harmonic transition-state theory on rev-vdW-DF2 gives the reaction Al(CH3)2Br* → Al(CH3)Br* + CH3* on Al-terminated D023-ZrAl3(110) (remark: this method missed its lab check on barriers; no saddle, as the path falls straight to the products) a log10 of the forward rate coefficient in s⁻¹ at 200 °C of 13.0, a log10 of the forward rate coefficient in s⁻¹ at 300 °C of 13.1, a log10 of the forward rate coefficient in s⁻¹ at 400 °C of 13.1, a log₁₀(k_−1/s⁻¹), reverse step, per site with θ = 1 for each reacting adsorbate, T = 300 °C of 11.6 and a log10 of the reaction probability per incident gas molecule at 300 °C of 0.0. harmonic transition-state theory on rev-vdW-DF2 predicts that the Ni(C2H5)Cl* + H* -> NiCl* + C2H6* step on the Al-terminated Ni2Al3(10-11) slab (remark: this method missed its lab check on barriers; the saddle is only one stage's, and another may be higher; DFT didn't follow the whole path) has a log10 of the forward rate constant in site⁻¹ s⁻¹ at 200 °C and unit coverages of 2.8, a log10 of the forward rate constant in site⁻¹ s⁻¹ at 300 °C and unit coverages of 4.6, a log10 of the forward rate constant in site⁻¹ s⁻¹ at 400 °C and unit coverages of 5.9 and a log₁₀(k_−1/s⁻¹), reverse step, per site with θ = 1 for each reacting adsorbate, T = 300 °C of 4.6. harmonic transition-state theory on r2SCAN+rVV10//rev-vdW-DF2 predicts that the surface reaction between Zn(C2H5)2Cl* and WO2Cl* giving WO2(C2H5)Cl* and Zn(C2H5)Cl* on tungsten (110) (remark: the same calculation in rev-vdW-DF2 missed its lab check on barriers; a bond is so stretched that an adsorbate may be little more than its pieces; the barrier may be far too high, as the path may not begin at the reactant's lowest pose; the path may not begin at the reactant's pose; only an estimate, as no saddle converged; a reactant or product has no intact minimum) has a log10 of the forward rate constant in site⁻¹ s⁻¹ at 200 °C and unit coverages of 9.2, a log10 of the forward rate constant in site⁻¹ s⁻¹ at 300 °C and unit coverages of 9.8 and a log10 of the forward rate constant in site⁻¹ s⁻¹ at 400 °C and unit coverages of 10.3. harmonic transition-state theory on RPBE//rev-vdW-DF2 gives the reaction Hf(N(CH3)2)4(NH)* → Hf(HN(CH3)2)(N(CH3)2)3N* on Hf/N-terminated HfN(100) a log10 of the forward rate coefficient in s⁻¹ at 200 °C of -4.6, a log10 of the forward rate coefficient in s⁻¹ at 300 °C of -1.7, a log10 of the forward rate coefficient in s⁻¹ at 400 °C of 0.3 and a base-10 logarithm of the reverse reaction rate constant in s⁻¹ at 300 °C of 5.2. harmonic transition-state theory on optB88-vdW//rev-vdW-DF2 gives the reaction Ru(tmm)(CO)3* → Ru(CO)3* + tmm* on Ru(10-15) precovered with 2.4 tmm per nm² (1.69 nm² cell, tmm: trimethylenemethane) (remark: the same calculation in rev-vdW-DF2 missed its lab check on clean surfaces' barriers; a ligand is bound by another atom than usual; the barrier may be far too high, as the path may not begin at the reactant's lowest pose; may be too fast, as any rise to the separated fragments isn't counted) a log10 of the forward rate coefficient in s⁻¹ at 200 °C of 7.1, a log10 of the forward rate coefficient in s⁻¹ at 300 °C of 8.4 and a log10 of the forward rate coefficient in s⁻¹ at 400 °C of 9.3. harmonic transition-state theory on optB88-vdW//rev-vdW-DF2 gives the reaction Ru(chd)(CO)3* → Ru(CO)3* + chd* on Al-terminated RuAl(100) precovered with 4.3 C2H5 per nm² (1.61 nm² cell, chd: 1,3-cyclohexadiene) (remark: the same calculation in rev-vdW-DF2 missed its lab check on clean surfaces' barriers; may be too fast, as any rise to the separated fragments isn't counted) a log10 of the forward rate coefficient in s⁻¹ at 200 °C of 4.5, a log10 of the forward rate coefficient in s⁻¹ at 300 °C of 5.9 and a log10 of the forward rate coefficient in s⁻¹ at 400 °C of 6.9. harmonic transition-state theory on r2SCAN+rVV10//rev-vdW-DF2 gives the reaction Ti(N(CH3)2)3(Cp)* → Ti(CH3NCH2)(N(CH3)2)2(Cp)* + H* on Si-terminated C49-TiSi2(021) (axes a < c < b) (remark: the same calculation in rev-vdW-DF2 missed its lab check on barriers) a log10 of the forward rate coefficient in s⁻¹ at 200 °C of 6.3, a log10 of the forward rate coefficient in s⁻¹ at 300 °C of 7.8, a log10 of the forward rate coefficient in s⁻¹ at 400 °C of 8.8, a log₁₀(k_−1/s⁻¹), reverse step, per site with θ = 1 for each reacting adsorbate, T = 300 °C of 3.8 and a log10 of the reaction probability per incident gas molecule at 300 °C of -1.5. harmonic transition-state theory on rev-vdW-DF2 predicts that the elementary step CH3CH(CH2)NCCH3* → CH3C(CH2)NCCH3* + H* at the Co/Si-terminated (110) surface of CoSi2 (remark: this method missed its lab check on barriers) has a log10 of the forward rate coefficient in s⁻¹ at 200 °C of 4.5, a log10 of the forward rate coefficient in s⁻¹ at 300 °C of 5.9 and a log10 of the forward rate coefficient in s⁻¹ at 400 °C of 6.9. harmonic transition-state theory on r2SCAN+rVV10//rev-vdW-DF2 predicts that the elementary step SiH3N(CH3)2* → N(CH3)2* + SiH3* on Ti5Si3(0001) with mixed Si/Ti termination (remark: the same calculation in rev-vdW-DF2 missed its lab check on barriers; run without spin, with rev-vdW-DF2's change with spin added; the program warned about an electronic state; it probably has a faster way to split) has a log10 of the forward rate coefficient in s⁻¹ at 200 °C of 5.7, a log10 of the forward rate coefficient in s⁻¹ at 300 °C of 7.0, a log10 of the forward rate coefficient in s⁻¹ at 400 °C of 8.0, a log₁₀(k_−1/s⁻¹), reverse step, per site with θ = 1 for each reacting adsorbate, T = 300 °C of 2.1 and a log10 of the reaction probability per incident gas molecule at 300 °C of 0.0. harmonic transition-state theory on r2SCAN+rVV10//rev-vdW-DF2 predicts that the reaction Ir(EtCp)(chd)* → Ir(EtCp)* + chd* on Ir(111) precovered with 3.7 NH per nm² (1.61 nm² cell, chd: 1,3-cyclohexadiene) (remark: the same calculation in rev-vdW-DF2 missed its lab check on clean surfaces' barriers; the layer has a lower arrangement that the search missed; the search may have missed a lower arrangement of the layer; DFT didn't follow the whole path; may be too fast, as any rise to the separated fragments isn't counted) has a log10 of the forward rate coefficient in s⁻¹ at 200 °C of -3.3, a log10 of the forward rate coefficient in s⁻¹ at 300 °C of -0.3, a log10 of the forward rate coefficient in s⁻¹ at 400 °C of 1.8 and a log10 γ (reaction probability per gas-phase collision with the surface, no blocking by the layer, 300 °C) of -8.4. harmonic transition-state theory on RPBE//rev-vdW-DF2 predicts that Si2H6(a) → SiH3SiH2(a) + H(a) on the Mo(321) surface with a preadsorbed fluorine density of 10.8 atoms/nm² (surface cell area 1.11 nm²) (remark: an adsorbate has partly split; an adsorbed state may be short-lived; it may split as it lands; the saddle is mainly another motion than the bond's breaking; the reactant is unbound in this method, so this means little) has a log10 of the forward rate coefficient in s⁻¹ at 200 °C of 12.7, a log10 of the forward rate coefficient in s⁻¹ at 300 °C of 12.8 and a log10 of the forward rate coefficient in s⁻¹ at 400 °C of 12.9. harmonic transition-state theory on RPBE//rev-vdW-DF2 predicts that the reaction Rh(hfac)(CO)2* → Rh(CO)2* + hfac* on Rh(111) precovered with 7.6 H per nm² (1.57 nm² cell, hfac: hexafluoroacetylacetonate) (remark: the barrier may be too high, as the path starts above the reactants' lowest state; may be too fast, as any rise to the separated fragments isn't counted) has a log10 of the forward rate coefficient in s⁻¹ at 200 °C of 6.9, a log10 of the forward rate coefficient in s⁻¹ at 300 °C of 8.1, a log10 of the forward rate coefficient in s⁻¹ at 400 °C of 9.0 and a log10 γ (reaction probability per gas-phase collision with the surface, no blocking by the layer, 300 °C) of -11.7. harmonic transition-state theory on RPBE//rev-vdW-DF2 gives the elementary step AlCl3* → AlCl2* + Cl* on Al3Sc(111) (Al/Sc termination, N(CH3)2 precoverage 4.3 nm⁻²) (surface cell area 1.16 nm²) (remark: the layer rearranges into a higher form than its reference, and a lower one may exist; the saddle has no imaginary mode on a rigid slab; the surface itself rearranges; may be too fast, as any rise to the separated fragments isn't counted; the reactant is unbound in this method, so this means little) a log10 of the forward rate coefficient in s⁻¹ at 200 °C of 4.9, a log10 of the forward rate coefficient in s⁻¹ at 300 °C of 6.1 and a log10 of the forward rate coefficient in s⁻¹ at 400 °C of 6.9. harmonic transition-state theory on optB88-vdW//rev-vdW-DF2 gives cyclo[CCCH2CHCHCHCHCH]* → cyclo[CCCH2CCHCHCHCH]* + H* on Al/Cu-terminated θ-CuAl2(101) (remark: the same calculation in rev-vdW-DF2 missed its lab check on barriers) a log10 of the forward rate coefficient in s⁻¹ at 200 °C of -3.4, a log10 of the forward rate coefficient in s⁻¹ at 300 °C of -0.5, a log10 of the forward rate coefficient in s⁻¹ at 400 °C of 1.6 and a log₁₀(k_−1/s⁻¹), reverse step, per site with θ = 1 for each reacting adsorbate, T = 300 °C of 5.9. harmonic transition-state theory on r2SCAN+rVV10//rev-vdW-DF2 gives cleavage of hydrogen from surface-bound AlH2(CH2CHCH2), with AlH(CH2CHCH2) and H both staying adsorbed, on NiAl(100) terminated by aluminum (remark: the same calculation in rev-vdW-DF2 missed its lab check on barriers) a log10 of the forward rate coefficient in s⁻¹ at 200 °C of 7.5, a log10 of the forward rate coefficient in s⁻¹ at 300 °C of 8.6, a log10 of the forward rate coefficient in s⁻¹ at 400 °C of 9.3, a log₁₀(k_−1/s⁻¹), reverse step, per site with θ = 1 for each reacting adsorbate, T = 300 °C of 8.7 and a log10 of the reaction probability per incident gas molecule at 300 °C of 0.0. harmonic transition-state theory on optB88-vdW//rev-vdW-DF2 predicts that the reaction Ru(Me-amd)2(CO)2* + H* → Ru(Me-amd)(CO)2* + HMe-amd* on Ru/Si-terminated CsCl-type RuSi(110) (HMe-amd: N,N'-dimethylacetamidine, Me-amd: N,N'-dimethylacetamidinate) (remark: the same calculation in rev-vdW-DF2 missed its lab check on barriers; the saddle is only one stage's, and another may be higher; the barrier may be far too high, as the path may not begin at the reactant's lowest pose; DFT didn't follow the whole path) has a log10 of the forward rate constant in site⁻¹ s⁻¹ at 200 °C and unit coverages of 8.1, a log10 of the forward rate constant in site⁻¹ s⁻¹ at 300 °C and unit coverages of 9.2 and a log10 of the forward rate constant in site⁻¹ s⁻¹ at 400 °C and unit coverages of 9.9. harmonic transition-state theory on optB88-vdW//rev-vdW-DF2 predicts that the dissociation of adsorbed SiF4 into adsorbed SiF3 and adsorbed F on the Si-terminated (011) surface of IrSi (b < a < c setting) precovered with 15.3 Si per nm² (surface cell area 1.57 nm²) (remark: the same calculation in rev-vdW-DF2 missed its lab check on clean surfaces' barriers; the surface itself rearranges; the layer is metastable; DFT didn't follow the whole path) has a log10 of the forward rate coefficient in s⁻¹ at 200 °C of 5.1, a log10 of the forward rate coefficient in s⁻¹ at 300 °C of 6.2, a log10 of the forward rate coefficient in s⁻¹ at 400 °C of 7.0, a log₁₀(k_−1/s⁻¹), reverse step, per site with θ = 1 for each reacting adsorbate, T = 300 °C of -6.5 and a log10 of the reaction probability per incident gas molecule at 300 °C of -6.0. harmonic transition-state theory on optB88-vdW//rev-vdW-DF2 gives the dissociation of adsorbed HN(CH3)2 into adsorbed N(CH3)2 and H on Mo/Si-terminated tetragonal MoSi2(110) (remark: the same calculation in rev-vdW-DF2 missed its lab check on barriers) a log10 of the forward rate coefficient in s⁻¹ at 200 °C of 1.1, a log10 of the forward rate coefficient in s⁻¹ at 300 °C of 3.3, a log10 of the forward rate coefficient in s⁻¹ at 400 °C of 4.9, a log₁₀(k_−1/s⁻¹), reverse step, per site with θ = 1 for each reacting adsorbate, T = 300 °C of 2.9 and a log10 of the reaction probability per incident gas molecule at 300 °C of -2.3. harmonic transition-state theory on r2SCAN+rVV10//rev-vdW-DF2 gives the reaction Mo((CH3)3CN)2(N(CH3)2)2* → Mo((CH3)3CN)2(N(CH3)2)* + N(CH3)2* on Si-terminated Mo3Si(110) (remark: the same calculation in rev-vdW-DF2 missed its lab check on barriers; the barrier may be far too high, as the path may not begin at the reactant's lowest pose) a log10 of the forward rate coefficient in s⁻¹ at 200 °C of 2.2, a log10 of the forward rate coefficient in s⁻¹ at 300 °C of 4.1 and a log10 of the forward rate coefficient in s⁻¹ at 400 °C of 5.5. harmonic transition-state theory on optB88-vdW//rev-vdW-DF2 gives WOCl4* → WCl4* + O* on tetragonal WSi2(112), Si-terminated, 4.8 CH3 nm⁻² precoverage (surface cell area 1.24 nm²) (remark: the same calculation in rev-vdW-DF2 missed its lab check on clean surfaces' barriers; includes a transfer of charge that depends on the cell, and is probably overstated; may be too fast, as any rise to the separated fragments isn't counted) a log10 of the forward rate coefficient in s⁻¹ at 200 °C of -2.5, a log10 of the forward rate coefficient in s⁻¹ at 300 °C of -0.1 and a log10 of the forward rate coefficient in s⁻¹ at 400 °C of 1.7. harmonic transition-state theory on rev-vdW-DF2 predicts that the Mo(NH2)I4(ad) → Mo(HI)(NH)I3(ad) step on the Mo/N termination of β-Mo2N(001) (remark: this method missed its lab check on barriers; close to its periodic image, so may depend on the cell's size; only an estimate, as no saddle converged) has a log10 of the forward rate coefficient in s⁻¹ at 200 °C of -3.0, a log10 of the forward rate coefficient in s⁻¹ at 300 °C of 0.1 and a log10 of the forward rate coefficient in s⁻¹ at 400 °C of 2.4. harmonic transition-state theory on r2SCAN+rVV10//rev-vdW-DF2 predicts that the reaction Al(N(CH3)2)2(dmap)* → Al(N(CH3)2)(dmap)* + N(CH3)2* on Al/Cu-terminated η2-CuAl(001) (axes b < c < a) (dmap: 1-dimethylamino-2-propoxide) (remark: the same calculation in rev-vdW-DF2 missed its lab check on barriers) has a log10 of the forward rate coefficient in s⁻¹ at 200 °C of -2.8, a log10 of the forward rate coefficient in s⁻¹ at 300 °C of 0.2, a log10 of the forward rate coefficient in s⁻¹ at 400 °C of 2.3, a log₁₀(k_−1/s⁻¹), reverse step, per site with θ = 1 for each reacting adsorbate, T = 300 °C of 2.5 and a log10 of the reaction probability per incident gas molecule at 300 °C of 0.0. harmonic transition-state theory on rev-vdW-DF2 gives the formation of RhCl(CO)* and CO* from RhCl(CO)2* on the Al/Rh-terminated (110) facet of RhAl already carrying 15.8 Rh adatoms per nm² (surface cell area 1.01 nm²) (remark: this method missed its lab check on clean surfaces' barriers; the surface itself rearranges; may be too fast, as any rise to the separated fragments isn't counted) a log10 of the forward rate coefficient in s⁻¹ at 200 °C of 10.7, a log10 of the forward rate coefficient in s⁻¹ at 300 °C of 11.1, a log10 of the forward rate coefficient in s⁻¹ at 400 °C of 11.4 and a log10 of the reaction probability per incident gas molecule at 300 °C of 0.0. harmonic transition-state theory on optB88-vdW//rev-vdW-DF2 predicts that the surface reaction between Al(CH3)3* and PtF6* giving Al(CH3)3F* and PtF5* on platinum (111) (remark: the same calculation in rev-vdW-DF2 missed its lab check on barriers; a bond is so stretched that an adsorbate may be little more than its pieces; only an estimate, as no saddle converged) has a log10 of the forward rate constant in site⁻¹ s⁻¹ at 200 °C and unit coverages of 13.0, a log10 of the forward rate constant in site⁻¹ s⁻¹ at 300 °C and unit coverages of 13.1, a log10 of the forward rate constant in site⁻¹ s⁻¹ at 400 °C and unit coverages of 13.1 and a log₁₀(k_−1/s⁻¹), reverse step, per site with θ = 1 for each reacting adsorbate, T = 300 °C of -3.7.